monoclinic KEr(NH2)4 (C2/c, monoclinic) was studied in r2SCAN, where its zz component of the K electric-field-gradient tensor in its principal axis system equals 2.20 ×10²¹ V/m², its K quadrupolar asymmetry parameter η_Q equals 0.57, its K quadrupolar coupling magnitude equals 3.21 MHz and its highest pure quadrupole resonance frequency of potassium equals 1.69 MHz. tetragonal Ca2FeO4 (I4/mmm, tetragonal) was studied in r2SCAN+U, where its zz component of the Ca electric-field-gradient tensor in its principal axis system equals -2.59 ×10²¹ V/m², its Ca quadrupolar asymmetry parameter η_Q equals 0.00, its Ca quadrupolar coupling magnitude equals 2.55 MHz, its highest pure quadrupole resonance frequency of calcium equals 0.547 MHz, its zz component of the Fe electric-field-gradient tensor in its principal axis system equals -0.72 ×10²¹ V/m² and its Fe quadrupolar asymmetry parameter η_Q equals 0.00. Within r2SCAN, La2InAl (Imm2) is found to have a zz component of the In electric-field-gradient tensor in its principal axis system of -7.98 ×10²¹ V/m², an In quadrupolar asymmetry parameter η_Q of 0.19, an In quadrupolar coupling magnitude of 149 MHz, a highest pure quadrupole resonance frequency of indium of 24.7 MHz, a zz component of the Al electric-field-gradient tensor in its principal axis system of -1.55 ×10²¹ V/m² and an Al quadrupolar asymmetry parameter η_Q of 0.11. tetragonal Ca2RuRhGe2 (P-4m2, tetragonal) was studied in r2SCAN, where its zz component of the Ca electric-field-gradient tensor in its principal axis system equals -0.96 ×10²¹ V/m², its Ca quadrupolar asymmetry parameter η_Q equals 0.22, its Ca quadrupolar coupling magnitude equals 0.945 MHz, its highest pure quadrupole resonance frequency of calcium equals 0.202 MHz, its zz component of the Ru electric-field-gradient tensor in its principal axis system equals 3.33 ×10²¹ V/m² and its Ru quadrupolar asymmetry parameter η_Q equals 0.00. monoclinic V5Al2H2 (C2/m, monoclinic) was studied in r2SCAN, where its zz component of the Al electric-field-gradient tensor in its principal axis system equals -2.00 ×10²¹ V/m², its Al quadrupolar asymmetry parameter η_Q equals 0.05, its Al quadrupolar coupling magnitude equals 7.11 MHz, its highest pure quadrupole resonance frequency of aluminum equals 2.13 MHz, its zz component of the H electric-field-gradient tensor in its principal axis system equals -0.48 ×10²¹ V/m² and its H quadrupolar asymmetry parameter η_Q equals 0.48. Within r2SCAN, monoclinic V2W2Mo3 (C2/m, monoclinic) is found to have a zz component of the V electric-field-gradient tensor in its principal axis system of -0.31 ×10²¹ V/m², a V quadrupolar asymmetry parameter η_Q of 0.66, a V quadrupolar coupling magnitude of 0.389 MHz, a highest pure quadrupole resonance frequency of vanadium of 0.079 MHz, a zz component of the W electric-field-gradient tensor in its principal axis system of 1.39 ×10²¹ V/m² and a W quadrupolar asymmetry parameter η_Q of 0.29. Within r2SCAN+rVV10, trigonal Au3Bi5Sb (P31m, trigonal) is found to have a zz component of the Sb electric-field-gradient tensor in its principal axis system of 2.43 ×10²¹ V/m², a Sb quadrupolar asymmetry parameter η_Q of 0.00, a Sb quadrupolar coupling magnitude of 31.8 MHz and a highest pure quadrupole resonance frequency of antimony of 9.55 MHz. tetragonal Sr2YCu3O6 (P4/mmm, tetragonal) was studied in r2SCAN+U, where its zz component of the Sr electric-field-gradient tensor in its principal axis system equals 6.58 ×10²¹ V/m², its Sr quadrupolar asymmetry parameter η_Q equals 0.00, its Sr quadrupolar coupling magnitude equals 48.6 MHz, its highest pure quadrupole resonance frequency of strontium equals 8.09 MHz, its zz component of the Y electric-field-gradient tensor in its principal axis system equals -2.87 ×10²¹ V/m² and its Y quadrupolar asymmetry parameter η_Q equals 0.00. monoclinic GaSbO4 (P21/c, monoclinic) was studied in r2SCAN, where its zz component of the Ga electric-field-gradient tensor in its principal axis system equals -3.58 ×10²¹ V/m², its Ga quadrupolar asymmetry parameter η_Q equals 0.22, its Ga quadrupolar coupling magnitude equals 14.8 MHz, its highest pure quadrupole resonance frequency of gallium equals 7.47 MHz, its zz component of the Sb electric-field-gradient tensor in its principal axis system equals -12.4 ×10²¹ V/m² and its Sb quadrupolar asymmetry parameter η_Q equals 0.15. hexagonal Nb2BAs (P63/mmc, hexagonal) was studied in r2SCAN, where its zz component of the Nb electric-field-gradient tensor in its principal axis system equals -1.33 ×10²¹ V/m², its Nb quadrupolar asymmetry parameter η_Q equals 0.00, its Nb quadrupolar coupling magnitude equals 10.3 MHz, its highest pure quadrupole resonance frequency of niobium equals 1.71 MHz, its zz component of the B electric-field-gradient tensor in its principal axis system equals 0.06 ×10²¹ V/m² and its B quadrupolar asymmetry parameter η_Q equals 0.00. Within r2SCAN, FrGeF5 (Imma) is found to have a zz component of the Fr electric-field-gradient tensor in its principal axis system of 7.09 ×10²¹ V/m², a Fr quadrupolar asymmetry parameter η_Q of 0.21, a zz component of the Ge electric-field-gradient tensor in its principal axis system of 16.8 ×10²¹ V/m², a Ge quadrupolar asymmetry parameter η_Q of 0.02, a Ge quadrupolar coupling magnitude of 79.8 MHz and a highest pure quadrupole resonance frequency of germanium of 13.3 MHz. orthorhombic ZrMo (Imma, orthorhombic) was studied in r2SCAN, where its zz component of the Zr electric-field-gradient tensor in its principal axis system equals -3.03 ×10²¹ V/m², its Zr quadrupolar asymmetry parameter η_Q equals 0.51, its Zr quadrupolar coupling magnitude equals 12.9 MHz, its highest pure quadrupole resonance frequency of zirconium equals 3.70 MHz, its zz component of the Mo electric-field-gradient tensor in its principal axis system equals 3.07 ×10²¹ V/m² and its Mo quadrupolar asymmetry parameter η_Q equals 0.45. Within r2SCAN, orthorhombic La3Y2Au3 (Immm, orthorhombic) is found to have a zz component of the Y electric-field-gradient tensor in its principal axis system of 8.31 ×10²¹ V/m² and an Y quadrupolar asymmetry parameter η_Q of 0.19. orthorhombic Tl5PSe4Cl2 (Amm2, orthorhombic) was studied in r2SCAN+rVV10, where its zz component of the P electric-field-gradient tensor in its principal axis system equals -0.21 ×10²¹ V/m², its P quadrupolar asymmetry parameter η_Q equals 0.30, its zz component of the Cl electric-field-gradient tensor in its principal axis system equals -2.58 ×10²¹ V/m², its Cl quadrupolar asymmetry parameter η_Q equals 0.20, its Cl quadrupolar coupling magnitude equals 5.10 MHz and its highest pure quadrupole resonance frequency of chlorine equals 2.57 MHz. Within r2SCAN, hexagonal NpB2 (P6/mmm, hexagonal) is found to have a zz component of the B electric-field-gradient tensor in its principal axis system of 0.23 ×10²¹ V/m², a B quadrupolar asymmetry parameter η_Q of 0.00, a B quadrupolar coupling magnitude of 0.226 MHz and a highest pure quadrupole resonance frequency of boron of 0.113 MHz. Within r2SCAN, tetragonal Pt8Ga2As (P4/mmm, tetragonal) is found to have a zz component of the Ga electric-field-gradient tensor in its principal axis system of -0.23 ×10²¹ V/m², a Ga quadrupolar asymmetry parameter η_Q of 0.00, a Ga quadrupolar coupling magnitude of 0.948 MHz, a highest pure quadrupole resonance frequency of gallium of 0.474 MHz, a zz component of the As electric-field-gradient tensor in its principal axis system of 1.87 ×10²¹ V/m² and an As quadrupolar asymmetry parameter η_Q of 0.00.